First-principles data

When SiO adsorbed on Mo(110) with an O precoverage of 10.7 nm⁻² (slab area 1.12 × 10⁻¹⁴ cm² per cell) is calculated with RPBE//rev-vdW-DF2 (remark: the same calculation in rev-vdW-DF2 missed its lab check on clean surfaces; the layer has a lower arrangement that the search missed), the adsorption energy (negative if bound) is -1.97 eV and the change in adsorption energy from the clean surface (positive if weaker) is 0.73 eV.

When pyridine adsorbed on Ru(0001), with a full layer of H in fcc hollows (coverage 0.99 per nm², intact) is calculated with rev-vdW-DF2 (remark: not checked against measurements), the adsorption energy (negative if bound) is -0.44 eV.

We ran r²SCAN+rVV10 on IF5 adsorbed on the hydroxylated (0001) surface of α-Al2O3, with 15.3 bridging OH groups per nm² (coverage 0.73 × 10¹⁴ cm⁻², molecular state) (remark: not checked against measurements) and found that its adsorption energy (negative if bound) is -1.33 eV.

When adsorbed H2O on β-phase Mo2N(001) with a mixed Mo–N termination is calculated with optB88-vdW//rev-vdW-DF2 (remark: the same calculation in rev-vdW-DF2 missed its lab check), the adsorption energy (negative if bound) is -0.83 eV.

We ran ωB97M-V//r²SCAN+rVV10 on Hf(OMe)4 adsorbed on amorphous SiO2 with 4.1 OH per nm² (coverage 0.69 × 10¹⁴ cm⁻², molecular state) (remark: the same calculation in r2SCAN+rVV10 missed its lab check; one small patch, and a learned potential made the glass; counts from the monomer, though the vapour can be largely dimers; the surface is metastable, as it has a lower form) and found that its adsorption energy (negative if bound) is -1.44 eV.

We ran RPA+rSE@PBEsol//r²SCAN+rVV10 on H2O adsorbed on Si(111), with one F on each top Si atom (coverage 0.87 per nm², intact) (remark: not checked against measurements; an idealized termination) and found that its adsorption energy (negative if bound) is -0.26 eV.

We ran rev-vdW-DF2//r²SCAN+rVV10 on PH3 on hydroxylated bixbyite In2O3(111) with 3.4 bridging OH per nm² (coverage 0.56 × 10¹⁴ cm⁻², molecular state) (remark: not checked against measurements) and found that its adsorption energy (negative if bound) is -0.53 eV.

We ran RPBE//rev-vdW-DF2 on C2H4 adsorbed on Ir(111) with an C precoverage of 3.9 nm⁻² (slab area 1.03 × 10⁻¹⁴ cm² per cell) (remark: the same calculation in rev-vdW-DF2 missed its lab check on clean surfaces; the search may have missed a lower arrangement of the layer) and found that its adsorption energy (negative if bound) is -0.30 eV and its change in adsorption energy from the clean surface (positive if weaker) is 0.31 eV.

When acetylacetone (enol) adsorbed on hydroxylated monoclinic HfO2(001), with 7.6 bridging OH per nm² (coverage 0.95 × 10¹⁴ cm⁻², molecular state) is calculated with RPA@PBEsol//r²SCAN+rVV10 (remark: not checked against measurements; at best metastable, as a reacted form is lower in r2SCAN+rVV10), the adsorption energy (negative if bound) is -1.00 eV.

We ran r²SCAN+rVV10//rev-vdW-DF2 on CH3OH adsorbed on the Al/Rh-terminated RhAl(110) surface (remark: the same calculation in rev-vdW-DF2 missed its lab check) and found that its adsorption energy (negative if bound) is -0.78 eV and its formation energy (against CH4(g), H2O(g) and H2(g)) is 0.50 eV.

We ran optB88-vdW//rev-vdW-DF2 on CH3C(O)NCH2 adsorbed on Cu(111) (remark: the same calculation in rev-vdW-DF2 missed its lab check) and found that its adsorption energy (negative if bound) is -1.33 eV and its formation energy (against CH4(g), NH3(g), H2O(g) and H2(g)) is 3.50 eV.

When Si2Cl6 adsorbed on the clean β-Ga2O3(010) surface (coverage 0.73 × 10¹⁴ cm⁻², molecular state) is calculated with r²SCAN+rVV10 (remark: not checked against measurements; partly dissociated, with a bond stretched by over 18%; the surface is metastable, as it has a lower form; at best metastable, as a reacted form is lower in r2SCAN+rVV10), the adsorption energy (negative if bound) is -3.07 eV.

When RuF3* on RuAl(100) (Al-terminated) with 4.7 I per nm² pre-adsorbed (slab area 1.07 × 10⁻¹⁴ cm² per cell) is calculated with RPBE//rev-vdW-DF2 (remark: the same calculation in rev-vdW-DF2 missed its lab check on clean surfaces), the adsorption energy (negative if bound) is -4.96 eV.

When NEt3 adsorbed on β-Si3N4(0001) with 6.0 F and 6.0 NH per nm² (coverage 0.67 × 10¹⁴ cm⁻², molecular state) is calculated with rev-vdW-DF2//r²SCAN+rVV10 (remark: not checked against measurements), the adsorption energy (negative if bound) is -0.52 eV.

We ran RPBE//rev-vdW-DF2 on Ni(iPr-amd)2 adsorbed on Ni/Si-terminated NiSi(111) precovered with 2.6 Si per nm² (1.54 nm² cell, iPr-amd: N,N'-diisopropylacetamidinate) (remark: the same calculation in rev-vdW-DF2 missed its lab check on clean surfaces; the surface itself rearranges; the layer rearranges into a higher form than its reference, and a lower one may exist) and found that its adsorption energy (negative if bound) is -0.26 eV.

We ran r²SCAN+rVV10//rev-vdW-DF2 on Si2H6 adsorbed at the (011) face of PtSi with Si termination (axis convention b < a < c) (remark: the same calculation in rev-vdW-DF2 missed its lab check) and found that its adsorption energy (negative if bound) is -0.37 eV and its formation energy (against SiH4(g) and H2(g)) is -0.25 eV.

We ran optB88-vdW//rev-vdW-DF2 on SiH4 adsorbed on the (111) facet of CoSi2 with Si as the terminating layer (remark: the same calculation in rev-vdW-DF2 missed its lab check; an adsorbed state has a lower form, perhaps behind a barrier) and found that its adsorption energy (negative if bound) is -0.26 eV.

When CH3I* on the N-terminated ε-TaN(10-11) surface is calculated with rev-vdW-DF2 (remark: this method missed its lab check), the adsorption energy (negative if bound) is -1.50 eV and the formation energy (against CH4(g), HI(g) and H2(g)) is -0.84 eV.

We ran r²SCAN+rVV10//rev-vdW-DF2 on the cyclic adsorbate cyclo[CH(CH2CH3)CH2CH2CH2CH2] on a Rh(111) slab (remark: the same calculation in rev-vdW-DF2 missed its lab check; the slab's lower magnetic state isn't used) and found that its adsorption energy (negative if bound) is -1.12 eV and its formation energy (against CH4(g) and H2(g)) is 4.15 eV.

We ran RPBE-D3//r²SCAN+rVV10 on SiH4 on clean GaSb(110) (coverage 0.63 × 10¹⁴ cm⁻², molecular state) (remark: the same calculation in r2SCAN+rVV10 missed its lab check) and found that its adsorption energy (negative if bound) is -0.24 eV.

We ran rev-vdW-DF2 on CH3NC(CH3)NCH2 adsorbed on the Al/Ni-terminated NiAl(110) surface (remark: this method missed its lab check) and found that its adsorption energy (negative if bound) is -2.40 eV and its formation energy (against CH4(g), NH3(g) and H2(g)) is 3.74 eV.

We ran rev-vdW-DF2//r²SCAN+rVV10 on MoO2Cl2 adsorbed on Ge(100)-(2×1) with one OH and one H per dimer, all OH on the same side of the row (coverage 0.78 × 10¹⁴ cm⁻², molecular state) (remark: not checked against measurements) and found that its adsorption energy (negative if bound) is -1.04 eV.

When NEt3 adsorbed on bare monoclinic WO3(001) (coverage 0.92 × 10¹⁴ cm⁻², molecular state) is calculated with ωB97M-V//r²SCAN+rVV10, the adsorption energy (negative if bound) is -0.92 eV.

When SiH3(NMe2) adsorbed on amorphous Si2N2O with 1.7 NH2, 3.4 OH and 3.4 NH per nm² (coverage 0.85 per nm², intact) is calculated with RPBE-D3//r²SCAN+rVV10 (remark: not checked against measurements; one small patch, and a learned potential made the glass; the surface is metastable, as it has a lower form), the adsorption energy (negative if bound) is -0.59 eV.

When EtSH adsorbed on a free monolayer of MoS2 (coverage 0.72 × 10¹⁴ cm⁻², molecular state) is calculated with RPA+rSE@PBEsol//r²SCAN+rVV10 (remark: not checked against measurements), the adsorption energy (negative if bound) is -0.35 eV.

When RuO4 adsorbed on TiN(111), with a full layer of O in the places of the next N (coverage 1.08 per nm², intact) is calculated with rev-vdW-DF2 (remark: not checked against measurements; an idealized termination; a bond of the surface opens), the adsorption energy (negative if bound) is -2.44 eV.

When AsH3 adsorbed on hydroxylated monoclinic ZrO2(-111), with 4.5 bridging OH per nm² (coverage 0.75 per nm², intact) is calculated with ωB97M-V//r²SCAN+rVV10 (remark: not checked against measurements), the adsorption energy (negative if bound) is -0.57 eV.

We ran optB88-vdW//rev-vdW-DF2 on SiBr2 adsorbed on Si-terminated TiSi(210) (axes b < c < a) (remark: the same calculation in rev-vdW-DF2 missed its lab check) and found that its adsorption energy (negative if bound) is -2.65 eV and its formation energy (against HBr(g), SiH4(g) and H2(g)) is -2.92 eV.

We ran r²SCAN+rVV10 on AlCl3 adsorbed on fluorinated anatase TiO2(101), with 5.2 terminal F and 5.2 bridging F per nm² (coverage 0.86 per nm², intact) (remark: not checked against measurements; counts from the monomer, though the vapour can be largely dimers) and found that its adsorption energy (negative if bound) is -1.00 eV.

We ran RPBE//rev-vdW-DF2 on the c-C5H6 adsorbate on the (111) facet of Ni (remark: the same calculation in rev-vdW-DF2 missed its lab check) and found that its adsorption energy (negative if bound) is -0.25 eV and its formation energy (against CH4(g) and H2(g)) is 6.25 eV.

When SiF3CH3 adsorbed on Mo/Si-terminated tetragonal MoSi2(110) is calculated with rev-vdW-DF2 (remark: this method missed its lab check), the adsorption energy (negative if bound) is -0.40 eV and the formation energy (against CH4(g), SiH4(g), HF(g) and H2(g)) is -4.26 eV.

When NH adsorbed on Si0.5Ge0.5(100)-(2×1), with one H on each dimer atom (coverage 0.82 per nm², intact) is calculated with r²SCAN+rVV10 (remark: not checked against measurements; one random arrangement of the alloy; at best metastable, as a reacted form is lower in r2SCAN+rVV10; a bond of the surface opens), the adsorption energy (negative if bound) is -2.72 eV.